Relaxed structures from a DFT study of Se on As's site at the As core of the 30° Shockley partial in GaAs (F-43m)

They can include metastable forms and reference structures, such as a clean host or a free molecule. Learned potentials proposed many of the starting structures, and made any amorphous part.

The defect in the dipole's cell (As287Ga288Se, charge +1), relaxed in r2SCAN:
576
Lattice="21.4436 -19.6645 0.9696 20.3312 19.6645 -0.8532 0 0 16.0337" pbc="T T T"
As 12.496 9.412 -0.359
Ga 28.722 10.219 -0.289
As 17.198 6.134 -0.181
As 24.152 6.12 -0.152
Ga 26.458 6.932 -0.206
As 19.49 9.394 -0.163
As 26.426 9.385 -0.211
Ga 14.834 10.219 -0.232
Ga 21.807 10.204 -0.159
As 14.856 12.678 -0.205
Ga 24.113 13.47 -0.155
As 21.914 2.849 -0.071
Ga 17.265 3.684 -0.114
Ga 24.22 3.667 -0.097
Ga 19.521 6.941 -0.15
As 21.804 12.659 -0.125
Ga 17.188 13.488 -0.133
As 24.131 15.927 -0.082
Ga 22.027 0.397 0.047
As 17.25 15.943 -0.048
Ga 19.579 16.776 -0.023
As 12.968 -0.456 0.143
Ga 15.217 0.414 0.057
Ga 26.861 -2.859 0.238
Ga 12.989 -2.92 0.29
As 29.294 -6.937 0.403
As 31.643 -3.586 0.396
Ga 10.729 -6.309 0.47
Ga 31.623 -6.066 0.496
As 10.757 -3.895 0.475
As 8.392 -7.01 0.592
Ga 6.093 -2.92 0.707
As 6.117 -0.434 0.824
Ga 33.999 -2.807 0.861
Ga 3.877 0.428 0.955
As 41.222 -0.425 1.095
Ga 38.931 0.412 1.158
As 4.182 2.873 1.202
Ga 6.503 3.704 1.173
As 34.162 -0.365 1.278
As 6.637 6.141 1.379
Ga 34.488 3.747 1.505
As 34.525 6.189 1.535
Ga 8.986 6.934 1.549
Ga 11.331 10.256 1.619
As 11.426 2.805 1.68
As 32.189 2.994 1.674
As 13.693 6.134 1.724
Ga 29.908 6.993 1.671
As 29.891 9.433 1.692
As 9.593 -0.622 1.759
Ga 13.756 3.681 1.805
Ga 27.68 3.675 1.849
As 27.622 6.132 1.789
Ga 16.026 6.949 1.809
As 16.003 9.404 1.786
As 22.962 9.387 1.841
Ga 18.33 10.213 1.839
Ga 25.272 10.197 1.802
As 25.262 12.651 1.831
As 18.436 2.856 1.912
As 25.383 2.853 1.91
Ga 20.75 3.67 1.921
As 20.682 6.122 1.862
Ga 22.996 6.934 1.853
As 18.34 12.669 1.874
Ga 20.66 13.484 1.891
As 23.22 -0.422 2.049
As 30.042 -0.41 1.955
Ga 25.521 0.401 2.01
As 20.707 15.941 1.974
Ga 23.021 16.766 1.954
As 16.279 -0.416 2.116
Ga 11.78 0.394 2.085
Ga 18.579 0.408 2.071
As 18.727 -16.789 2.207
Ga 21.035 -15.955 2.173
As 21.1 -13.501 2.25
As 21.043 -3.686 2.191
Ga 16.411 -2.869 2.218
Ga 23.356 -2.872 2.193
Ga 16.495 -12.669 2.311
Ga 23.414 -12.678 2.256
As 16.5 -10.219 2.335
As 23.445 -10.225 2.288
Ga 18.807 -9.404 2.29
Ga 25.769 -9.412 2.332
As 18.788 -6.952 2.274
As 25.766 -6.957 2.307
Ga 21.099 -6.138 2.258
As 14.118 -3.705 2.308
As 28.052 -3.68 2.285
Ga 30.373 -2.821 2.321
Ga 14.156 -6.161 2.352
Ga 28.092 -6.134 2.379
Ga 9.555 -3.021 2.409
Ga 32.169 0.653 2.377
As 30.448 -10.258 2.487
Ga 11.875 -9.444 2.466
As 11.861 -7 2.495
As 32.793 -6.934 2.537
Ga 7.233 -6.21 2.611
As 7.249 -3.76 2.66
Ga 7.477 0.314 2.718
Ga 35.136 -6.149 2.757
As 35.19 -3.692 2.843
Ga 37.545 -2.89 2.936
As 2.826 -0.43 2.972
Ga 0.54 0.419 3.033
As 37.789 -0.436 3.144
Ga 35.506 0.366 3.242
Se 7.791 2.826 3.253
As 35.616 2.856 3.459
As 10.163 6.096 3.603
Ga 33.377 6.988 3.56
Ga 10.312 3.64 3.652
Ga 31.083 3.845 3.689
As 31.049 6.26 3.679
Ga 12.513 6.941 3.706
As 12.497 9.411 3.653
Ga 28.736 10.219 3.716
As 14.934 2.854 3.85
As 28.841 2.859 3.841
As 17.195 6.127 3.829
Ga 26.466 6.944 3.799
As 19.493 9.394 3.844
As 26.432 9.397 3.796
Ga 14.833 10.224 3.779
Ga 21.811 10.209 3.85
As 14.848 12.685 3.807
As 21.919 2.852 3.935
Ga 17.264 3.674 3.897
Ga 24.222 3.668 3.909
As 24.161 6.122 3.854
Ga 19.519 6.94 3.86
As 21.818 12.667 3.882
Ga 17.181 13.489 3.881
Ga 24.132 13.484 3.854
As 24.182 15.948 3.925
Ga 22.064 0.401 4.044
Ga 28.913 0.378 3.98
As 17.233 15.944 3.973
Ga 19.56 16.774 3.992
As 19.768 -0.418 4.066
As 26.628 -0.424 4.058
Ga 15.067 0.41 4.091
As 22.177 -16.783 4.172
Ga 17.575 -15.962 4.23
Ga 24.493 -15.936 4.185
As 17.578 -3.69 4.219
As 24.531 -3.693 4.221
Ga 19.88 -2.869 4.186
As 12.74 -0.438 4.204
As 17.636 -13.504 4.298
As 24.572 -13.489 4.268
Ga 19.943 -12.68 4.263
Ga 26.897 -12.675 4.33
As 19.962 -10.225 4.292
Ga 22.276 -9.408 4.289
As 15.327 -6.964 4.341
As 22.264 -6.955 4.272
Ga 17.63 -6.142 4.28
Ga 24.584 -6.145 4.295
Ga 12.943 -2.891 4.301
Ga 26.849 -2.867 4.254
As 13.048 -10.241 4.437
As 26.949 -10.219 4.351
Ga 15.347 -9.413 4.351
As 29.298 -6.932 4.41
As 31.66 -3.583 4.4
Ga 29.284 -9.402 4.462
Ga 10.671 -6.147 4.486
Ga 31.63 -6.064 4.502
As 10.638 -3.664 4.5
As 8.384 -6.994 4.601
Ga 6.172 -2.91 4.71
As 6.418 -0.428 4.819
Ga 34.04 -2.845 4.854
Ga 4.082 0.411 4.93
Ga 32.256 0.649 4.86
As 41.15 -0.425 5.126
Ga 38.861 0.416 5.201
As 4.242 2.871 5.191
As 34.38 -0.432 5.273
Ga 6.549 3.73 5.346
As 6.651 6.17 5.362
Ga 34.51 3.752 5.484
As 34.533 6.193 5.543
As 32.228 2.974 5.637
Ga 8.998 6.948 5.58
Ga 11.333 10.263 5.63
As 13.686 6.12 5.742
Ga 29.902 7.003 5.709
As 29.889 9.441 5.712
As 11.409 2.783 5.752
Ga 13.754 3.661 5.825
Ga 27.671 3.68 5.828
As 27.617 6.136 5.798
Ga 16.022 6.942 5.817
As 16.002 9.398 5.793
As 22.962 9.385 5.849
Ga 18.331 10.21 5.846
Ga 25.271 10.194 5.812
As 25.257 12.645 5.847
As 30.244 -0.352 5.949
As 18.442 2.857 5.919
As 25.376 2.853 5.92
Ga 20.755 3.67 5.929
As 20.685 6.122 5.87
Ga 22.998 6.933 5.858
As 18.345 12.665 5.878
Ga 20.664 13.485 5.894
Ga 23.032 16.778 5.947
Ga 18.599 0.408 6.044
Ga 25.484 0.4 6.048
As 20.717 15.943 5.971
As 16.307 -0.421 6.064
As 23.193 -0.425 6.076
As 18.714 -16.786 6.22
Ga 21.026 -15.952 6.187
As 21.039 -3.687 6.206
Ga 16.413 -2.875 6.212
Ga 23.351 -2.874 6.205
As 21.096 -13.498 6.261
Ga 16.501 -12.665 6.318
Ga 23.41 -12.668 6.275
As 16.501 -10.216 6.348
As 23.446 -10.216 6.298
Ga 18.808 -9.403 6.303
Ga 25.771 -9.403 6.344
As 18.786 -6.952 6.289
As 25.775 -6.947 6.315
Ga 14.161 -6.164 6.346
Ga 21.097 -6.139 6.27
As 14.12 -3.71 6.287
As 28.076 -3.66 6.289
Ga 30.401 -2.784 6.319
Ga 11.635 0.367 6.278
Ga 11.875 -9.447 6.44
As 11.864 -7.004 6.436
Ga 28.104 -6.119 6.386
As 30.453 -10.248 6.494
As 32.791 -6.929 6.548
Ga 7.226 -6.216 6.629
Ga 9.525 -3.015 6.625
As 7.225 -3.771 6.709
Ga 35.133 -6.144 6.778
As 35.176 -3.687 6.878
As 2.872 -0.416 6.909
Ga 7.364 0.433 6.95
Ga 37.526 -2.877 6.957
Ga 0.579 0.422 6.987
As 37.706 -0.418 7.2
As 9.523 -0.62 7.256
Ga 35.41 0.444 7.333
As 7.774 2.85 7.29
As 35.599 2.902 7.48
As 10.163 6.096 7.618
Ga 33.37 6.993 7.566
Ga 10.162 3.625 7.653
Ga 31.085 3.727 7.674
As 31.069 6.179 7.676
Ga 12.501 6.946 7.716
As 12.499 9.415 7.66
Ga 28.722 10.221 7.728
As 28.814 2.883 7.839
As 17.201 6.135 7.837
Ga 26.459 6.933 7.811
As 26.426 9.385 7.806
Ga 14.836 10.221 7.786
As 14.858 12.679 7.812
Ga 29 0.439 7.913
As 21.915 2.849 7.947
As 14.957 2.854 7.862
Ga 17.272 3.685 7.903
Ga 24.221 3.668 7.92
As 24.153 6.12 7.865
Ga 19.523 6.943 7.867
As 19.492 9.395 7.854
Ga 21.808 10.206 7.858
As 21.806 12.661 7.892
Ga 17.19 13.489 7.884
Ga 24.115 13.475 7.863
As 24.137 15.931 7.937
As 26.7 -0.411 8.034
As 17.252 15.944 7.969
Ga 19.582 16.778 7.994
As 19.725 -0.417 8.084
Ga 15.222 0.414 8.074
Ga 22.028 0.397 8.064
As 22.194 -16.782 8.168
Ga 17.576 -15.957 8.246
Ga 24.517 -15.947 8.187
As 17.561 -3.685 8.23
As 24.541 -3.685 8.227
Ga 19.867 -2.868 8.196
As 12.977 -0.458 8.166
As 17.635 -13.5 8.31
As 24.584 -13.494 8.267
Ga 19.943 -12.679 8.276
Ga 26.913 -12.684 8.346
As 19.966 -10.224 8.301
Ga 22.28 -9.405 8.301
As 22.27 -6.952 8.28
Ga 17.618 -6.139 8.291
Ga 24.59 -6.139 8.303
Ga 12.99 -2.922 8.307
Ga 26.861 -2.858 8.254
As 13.027 -10.221 8.446
As 26.951 -10.224 8.358
Ga 15.335 -9.412 8.36
As 15.311 -6.959 8.353
As 29.295 -6.933 8.42
As 31.643 -3.584 8.412
Ga 29.284 -9.403 8.473
Ga 10.729 -6.31 8.486
Ga 31.624 -6.064 8.514
As 10.759 -3.899 8.493
As 8.391 -7.008 8.609
Ga 6.098 -2.904 8.731
Ga 34 -2.806 8.877
As 6.14 -0.426 8.868
Ga 3.902 0.445 8.978
As 41.225 -0.423 9.111
Ga 38.934 0.413 9.173
As 4.22 2.887 9.219
As 34.162 -0.365 9.294
Ga 6.575 3.695 9.288
As 6.638 6.149 9.388
Ga 34.488 3.747 9.521
As 34.525 6.189 9.552
Ga 8.981 6.942 9.583
Ga 11.331 10.261 9.638
As 11.432 2.812 9.71
As 32.189 2.994 9.691
As 13.695 6.135 9.744
Ga 29.908 6.993 9.687
As 29.89 9.434 9.708
As 9.586 -0.624 9.781
Ga 13.75 3.681 9.821
As 27.622 6.132 9.806
Ga 16.025 6.95 9.826
As 16.004 9.405 9.804
Ga 25.272 10.198 9.819
As 25.262 12.65 9.848
As 18.436 2.857 9.932
As 25.383 2.853 9.928
Ga 20.75 3.67 9.939
Ga 27.68 3.675 9.867
As 20.683 6.122 9.88
Ga 22.996 6.934 9.87
As 22.962 9.387 9.858
Ga 18.331 10.214 9.856
As 18.341 12.67 9.891
Ga 20.66 13.486 9.908
As 30.042 -0.409 9.972
Ga 25.521 0.4 10.027
As 20.709 15.942 9.99
Ga 23.023 16.772 9.97
As 16.28 -0.415 10.135
As 23.22 -0.422 10.066
Ga 11.768 0.395 10.095
Ga 18.58 0.408 10.089
As 18.731 -16.788 10.223
Ga 21.04 -15.955 10.19
As 21.043 -3.686 10.209
Ga 16.41 -2.869 10.236
Ga 23.356 -2.872 10.21
As 21.103 -13.501 10.267
Ga 16.495 -12.668 10.328
Ga 23.42 -12.679 10.28
As 23.447 -10.225 10.306
Ga 18.807 -9.404 10.308
As 18.788 -6.952 10.292
As 25.767 -6.956 10.324
Ga 21.099 -6.137 10.275
As 14.117 -3.705 10.326
As 28.052 -3.678 10.302
Ga 30.373 -2.821 10.338
As 16.5 -10.218 10.352
Ga 25.77 -9.411 10.352
Ga 14.155 -6.16 10.37
Ga 28.092 -6.132 10.397
Ga 9.556 -3.015 10.424
Ga 32.169 0.654 10.393
As 30.451 -10.251 10.505
Ga 11.875 -9.444 10.483
As 11.861 -7 10.512
As 32.795 -6.93 10.554
Ga 7.233 -6.206 10.628
As 7.251 -3.759 10.68
Ga 35.137 -6.147 10.775
Ga 7.497 0.413 10.755
As 35.191 -3.69 10.859
Ga 37.546 -2.889 10.952
As 2.831 -0.426 10.984
Ga 0.546 0.421 11.048
As 37.79 -0.436 11.159
Ga 35.506 0.367 11.258
As 7.798 2.827 11.274
As 35.616 2.856 11.475
Ga 10.17 3.595 11.631
As 10.166 6.077 11.614
Ga 33.377 6.988 11.577
Ga 31.083 3.845 11.706
As 31.049 6.261 11.695
Ga 12.497 6.939 11.72
As 12.497 9.41 11.669
Ga 28.736 10.219 11.733
As 17.193 6.127 11.846
Ga 26.466 6.944 11.816
As 26.432 9.396 11.812
Ga 14.831 10.224 11.795
As 14.848 12.685 11.824
As 14.928 2.856 11.867
As 28.841 2.859 11.858
Ga 17.258 3.674 11.915
Ga 24.222 3.668 11.926
As 24.16 6.122 11.871
Ga 19.517 6.939 11.877
As 19.492 9.393 11.861
Ga 21.809 10.208 11.866
As 21.816 12.665 11.899
Ga 17.18 13.489 11.898
Ga 24.129 13.482 11.87
As 24.179 15.943 11.941
Ga 28.914 0.378 11.997
As 21.918 2.852 11.953
As 17.233 15.944 11.989
Ga 19.559 16.774 12.007
As 19.767 -0.418 12.084
As 26.628 -0.424 12.075
Ga 15.06 0.411 12.107
Ga 22.063 0.401 12.061
As 22.182 -16.782 12.187
Ga 17.576 -15.962 12.245
Ga 24.506 -15.948 12.198
As 17.577 -3.69 12.236
As 24.531 -3.694 12.238
Ga 19.879 -2.869 12.204
As 12.734 -0.435 12.217
As 17.637 -13.504 12.314
As 24.581 -13.495 12.285
Ga 19.945 -12.681 12.279
Ga 26.91 -12.68 12.35
As 19.963 -10.226 12.309
Ga 22.277 -9.409 12.307
As 22.264 -6.956 12.289
Ga 17.63 -6.142 12.298
Ga 24.585 -6.146 12.314
Ga 12.941 -2.886 12.318
Ga 26.849 -2.867 12.271
As 26.95 -10.221 12.369
Ga 15.347 -9.412 12.368
As 15.326 -6.963 12.359
As 29.299 -6.93 12.427
As 31.66 -3.582 12.417
As 13.048 -10.24 12.454
Ga 29.283 -9.4 12.48
Ga 10.67 -6.146 12.503
Ga 31.63 -6.063 12.519
As 10.637 -3.664 12.515
As 8.383 -6.996 12.616
Ga 6.166 -2.909 12.73
As 6.411 -0.442 12.82
Ga 34.041 -2.844 12.87
Ga 4.085 0.415 12.946
Ga 32.256 0.649 12.877
As 41.149 -0.425 13.139
Ga 38.861 0.415 13.216
As 4.244 2.871 13.214
As 34.381 -0.431 13.29
Ga 6.586 3.681 13.267
As 6.647 6.139 13.381
Ga 34.51 3.752 13.5
As 34.533 6.193 13.56
Ga 8.985 6.939 13.573
Ga 11.33 10.261 13.643
As 11.385 2.788 13.736
As 32.228 2.974 13.654
Ga 29.903 7.002 13.726
As 29.889 9.44 13.729
Ga 13.726 3.656 13.836
Ga 27.671 3.68 13.845
As 13.68 6.117 13.754
As 27.617 6.136 13.815
Ga 16.015 6.939 13.833
As 15.999 9.396 13.809
Ga 25.27 10.192 13.828
As 18.438 2.857 13.937
As 25.376 2.853 13.937
Ga 20.752 3.67 13.946
As 20.683 6.122 13.886
Ga 22.997 6.932 13.875
As 22.961 9.384 13.866
Ga 18.328 10.208 13.862
As 25.256 12.643 13.862
As 18.342 12.664 13.895
Ga 20.662 13.483 13.911
As 30.244 -0.352 13.966
As 20.713 15.94 13.987
Ga 23.027 16.773 13.96
As 16.302 -0.42 14.08
As 23.193 -0.425 14.093
Ga 18.596 0.408 14.061
Ga 25.483 0.4 14.065
As 18.713 -16.786 14.236
Ga 21.025 -15.953 14.199
As 21.039 -3.687 14.223
Ga 16.412 -2.873 14.229
Ga 23.351 -2.874 14.222
As 21.097 -13.499 14.277
Ga 16.501 -12.666 14.334
Ga 23.414 -12.673 14.285
As 23.447 -10.22 14.315
Ga 18.808 -9.403 14.319
As 18.786 -6.952 14.305
As 25.776 -6.95 14.334
Ga 21.097 -6.139 14.287
As 14.119 -3.708 14.303
As 28.076 -3.66 14.307
Ga 30.402 -2.784 14.337
Ga 11.629 0.386 14.287
As 16.502 -10.217 14.364
Ga 25.774 -9.408 14.361
Ga 14.16 -6.163 14.364
Ga 28.104 -6.12 14.403
As 30.451 -10.254 14.508
Ga 11.875 -9.446 14.458
As 11.864 -7.003 14.453
As 32.791 -6.93 14.564
Ga 7.226 -6.221 14.645
Ga 9.523 -3.014 14.639
As 7.225 -3.778 14.722
Ga 35.131 -6.145 14.794
As 35.175 -3.687 14.895
As 2.861 -0.422 14.917
Ga 7.352 0.423 14.942
Ga 37.525 -2.877 14.973
Ga 0.571 0.419 15.002
As 37.705 -0.418 15.216
As 9.517 -0.616 15.266
Ga 35.409 0.444 15.35
As 7.766 2.843 15.297
As 35.599 2.901 15.497
Ga 10.15 3.621 15.646
As 10.159 6.092 15.62
Ga 33.37 6.992 15.583
Ga 31.086 3.726 15.691
As 31.069 6.179 15.693
Ga 12.498 6.942 15.727
Ga 29 0.439 15.93
As 14.947 2.853 15.872
As 28.814 2.883 15.856
As 19.724 -0.417 16.1
As 26.7 -0.412 16.051
As 22.183 -16.785 16.185
Ga 24.503 -15.95 16.181
As 17.561 -3.686 16.246
As 24.541 -3.686 16.244
Ga 19.866 -2.868 16.213
Ga 17.576 -15.958 16.262
As 17.635 -13.501 16.326
As 24.581 -13.499 16.284
Ga 19.943 -12.68 16.29
Ga 26.914 -12.697 16.346
As 19.966 -10.225 16.318
Ga 22.279 -9.406 16.315
As 22.27 -6.953 16.296
Ga 17.618 -6.139 16.307
Ga 24.59 -6.139 16.319
As 26.951 -10.235 16.378
Ga 15.335 -9.412 16.377
As 15.311 -6.959 16.369
As 13.027 -10.221 16.462
Ga 29.282 -9.408 16.484
